First-principles data

[LDA on r2SCAN geometries] indium monoantimonide (F-43m, no. 216), shear displacement of 1/2[1-10] across the (111) slip plane, shuffle set, 2% biaxial tensile strain in the slip plane (remark: not checked against measurements): γ_usf, relaxed parallel as well as perpendicular to the slip plane = 610 mJ/m²
[LDA on r2SCAN geometries] TiN (Fm-3m), slip by 1/2[1-10] on (111) (remark: not checked against measurements): γ_usf, relaxed parallel as well as perpendicular to the slip plane = 1766 mJ/m²
[PBEsol on r2SCAN geometries] elemental ruthenium (P6_3/mmc, no. 194), shear displacement of 1/3[-12-10] across the (10-11) slip plane (remark: not checked against measurements): γus (normal relaxation only) = 1805 mJ/m²
[PBEsol on r2SCAN geometries] TiAl (P4/mmm), slip by 1/2[1-10] on (111), under 3% compressive strain along the plane's normal, counting the work against that constant stress (remark: not checked against measurements): γ_usf, relaxed parallel as well as perpendicular to the slip plane = 540 mJ/m²
[r²SCAN] gallium monoarsenide (F-43m, no. 216), shear displacement of 1/2[1-10] across the (111) slip plane, shuffle-set slip, in-plane biaxial strain of −2% (negative = compressive) (remark: not checked against measurements): γ_usf, relaxed parallel as well as perpendicular to the slip plane = 1210 mJ/m², u_max/u_slip on the γ-line, relaxed both normal to the plane and sideways = 0.5
[RPBE on r2SCAN geometries] tungsten silicide (I4/mmm, no. 139), shear displacement of 1/2[1-11] across the (110) slip plane, interlayer distance across the slip plane: 2.27 Å (remark: not checked against measurements): γus (normal relaxation only) = 2203 mJ/m²
[RPBE on r2SCAN geometries] hafnium metal (P6_3/mmc, no. 194), shear displacement of 1/3[-12-10] across the (10-10) slip plane, 3% tensile strain normal to the plane, including the work done against the constant normal stress (remark: not checked against measurements): γus (normal relaxation only) = 261 mJ/m²
[LDA on r2SCAN geometries] zinc monoxide (P6_3mc, no. 186), shear displacement of 1/3[-1-123] across the (11-22) slip plane, interlayer distance across the slip plane: 1.04 Å (remark: not checked against measurements): γus (normal relaxation only) = 1776 mJ/m²
[RPBE on r2SCAN geometries] vanadium aluminium carbide (P6_3/mmc, no. 194), shear displacement of 1/3[11-20] across the (0001) slip plane, interlayer distance across the slip plane: 2.16 Å (remark: not checked against measurements): γ_usf, relaxed parallel as well as perpendicular to the slip plane = 927 mJ/m²
[r²SCAN] aluminium nitride (P6_3mc, no. 186), shear displacement of 1/3[-1-123] across the (11-22) slip plane, interlayer distance across the slip plane: 1.01 Å (remark: not checked against measurements): γ_usf, relaxed parallel as well as perpendicular to the slip plane = 3796 mJ/m², u_max/u_slip on the γ-line, relaxed both normal to the plane and sideways = 0.73
[HSE06 on r2SCAN geometries] zinc telluride (F-43m, no. 216), shear displacement of 1/2[1-10] across the (111) slip plane, shuffle plane, 3% tension along the slip-plane normal, work done against that constant stress included (remark: not checked against measurements): γ_usf, relaxed parallel as well as perpendicular to the slip plane = 677 mJ/m²
[RPBE on r2SCAN geometries] Al (Fm-3m), slip by 1/6[11-2] on (111), beside an intrinsic fault, as in twinning (remark: not checked against measurements): unstable SFE with respect to the perfect crystal, out-of-plane relaxation only = 203 mJ/m², generalised planar fault energy at full slip, measured from the fault-free crystal, with relaxation restricted to the normal direction = 112 mJ/m²
[PBEsol on r2SCAN geometries] Re (P63/mmc), slip by 1/3[-12-10] on (10-10), under 3% compressive strain along the plane's normal, counting the work against that constant stress (remark: not checked against measurements): γus (normal relaxation only) = 1458 mJ/m²
[LDA on r2SCAN geometries] zirconium (P6_3/mmc, no. 194), shear displacement of 1/3[-12-10] across the (10-11) slip plane (remark: not checked against measurements): γ_usf, relaxed parallel as well as perpendicular to the slip plane = 570 mJ/m²
[LDA on r2SCAN geometries] titanium (P6_3/mmc, no. 194), shear displacement of 1/3[-1-123] across the (11-22) slip plane (remark: not checked against measurements): γus (normal relaxation only) = 1122 mJ/m²
[PBEsol on r2SCAN geometries] aluminium antimonide (F-43m, no. 216), shear displacement of 1/2[1-10] across the (111) slip plane, glide-set slip (remark: not checked against measurements): γus (normal relaxation only) = 2834 mJ/m²
[PBEsol on r2SCAN geometries] rhodium aluminide (Pm-3m, no. 221), shear displacement of 1/2[1-11] across the (110) slip plane, ε∥ = +2% (biaxial, in-plane, tension positive) (remark: not checked against measurements; the energy rises all the way to the end): γus (normal relaxation only) = 1403 mJ/m²
[PBEsol on r2SCAN geometries] metallic silver (Fm-3m, no. 225), shear displacement of 1/2[1-10] across the (111) slip plane (remark: not checked against measurements): γus (normal relaxation only) = 367 mJ/m²
[r²SCAN] cadmium(II) selenide (F-43m, no. 216), shear displacement of 1/2[1-10] across the (110) slip plane (remark: not checked against measurements): γus (normal relaxation only) = 608 mJ/m², fractional slip displacement at the energy maximum, relaxed only along the plane normal = 0.5, theoretical shear strength from the maximum slope of the γ-surface slip path, with relaxation only perpendicular to the slip plane = 4.83 GPa
[r²SCAN] Mg (P63/mmc), slip by 1/3[-1-123] on (11-22) (remark: not checked against measurements): γ_usf, relaxed parallel as well as perpendicular to the slip plane = 466 mJ/m², u_max/u_slip on the γ-line, relaxed both normal to the plane and sideways = 0.71
[HSE06 on r2SCAN geometries] zinc monoselenide (F-43m, no. 216), shear displacement of 1/2[1-10] across the (111) slip plane, on the shuffle plane (remark: not checked against measurements): γus (normal relaxation only) = 840 mJ/m²
[PBEsol on r2SCAN geometries] InP (P63mc), slip by 1/3[-12-10] on (10-10), between atomic planes 1.20 Å apart, between its closer planes (remark: not checked against measurements): γ_usf, relaxed parallel as well as perpendicular to the slip plane = 1502 mJ/m²
[r²SCAN] Ni3Ga (Pm-3m), slip by 1/2[1-10] on (111), between atomic planes 2.04 Å apart (remark: not checked against measurements): γ_usf, relaxed parallel as well as perpendicular to the slip plane = 467 mJ/m², u_max/u_slip on the γ-line, relaxed both normal to the plane and sideways = 0.72
[RPBE on r2SCAN geometries] Sc (P63/mmc), slip by 1/3[2-1-10] on (0001) (remark: not checked against measurements): γus (normal relaxation only) = 404 mJ/m²
[r²SCAN] germanium(IV) oxide (P4_2/mnm, no. 136), slip along [001] on the (110) plane, interlayer distance across the slip plane: 0.70 Å (remark: not checked against measurements): γ_usf, relaxed parallel as well as perpendicular to the slip plane = 2014 mJ/m², u_max/u_slip on the γ-line, relaxed both normal to the plane and sideways = 0.5
[r²SCAN] gallium mononitride (P6_3mc, no. 186), shear displacement of 1/3[1-100] across the (0001) slip plane, glide set, p = 2×10²⁰ cm⁻³ (remark: not checked against measurements): γus (normal relaxation only) = 1866 mJ/m², fractional slip displacement at the energy maximum, relaxed only along the plane normal = 0.5, theoretical shear strength from the maximum slope of the γ-surface slip path, with relaxation only perpendicular to the slip plane = 32.27 GPa, generalized stacking fault energy (GSFE) at the end of the slip path, relaxed only normal to the fault plane = 51.6 mJ/m²
[r²SCAN] carborundum (P6_3mc, no. 186), shear displacement of 1/3[2-1-10] across the (0001) slip plane, 4H polytype, shuffle set, 3% compressive strain normal to the slip plane, work against the constant normal stress included (remark: not checked against measurements): γ_usf, relaxed parallel as well as perpendicular to the slip plane = 4096 mJ/m², u_max/u_slip on the γ-line, relaxed both normal to the plane and sideways = 0.5
[r²SCAN] elemental silicon (Fd-3m, no. 227), shear displacement of 1/2[1-10] across the (111) slip plane, shuffle set, free-electron concentration of 10×10²⁰ cm⁻³ (remark: not checked against measurements): γ_usf, relaxed parallel as well as perpendicular to the slip plane = 1502 mJ/m², u_max/u_slip on the γ-line, relaxed both normal to the plane and sideways = 0.5
[r²SCAN] aluminum monophosphide (F-43m, no. 216), shear displacement of 1/2[1-10] across the (111) slip plane, on the shuffle plane (remark: not checked against measurements): γus (normal relaxation only) = 1409 mJ/m², fractional slip displacement at the energy maximum, relaxed only along the plane normal = 0.5, theoretical shear strength from the maximum slope of the γ-surface slip path, with relaxation only perpendicular to the slip plane = 12.15 GPa
[PBEsol on r2SCAN geometries] nickel monosilicide (Pnma, no. 62), slip along [001] on the (010) plane, slip between adjacent atomic layers 1.67 Å apart, cell setting with b < a < c (remark: not checked against measurements): γus (normal relaxation only) = 1941 mJ/m²
[LDA on r2SCAN geometries] magnesium monoxide (Fm-3m, no. 225), shear displacement of 1/6[-1-12] across the (111) slip plane (remark: not checked against measurements): γus (normal relaxation only) = 1641 mJ/m², generalized stacking fault energy (GSFE) at the end of the slip path, relaxed only normal to the fault plane = 1638 mJ/m²
[r²SCAN] cadmium monosulfide (P6_3mc, no. 186), shear displacement of 1/3[2-1-10] across the (0001) slip plane, on the shuffle plane (remark: not checked against measurements): γus (normal relaxation only) = 560 mJ/m², fractional slip displacement at the energy maximum, relaxed only along the plane normal = 0.5, theoretical shear strength from the maximum slope of the γ-surface slip path, with relaxation only perpendicular to the slip plane = 4.55 GPa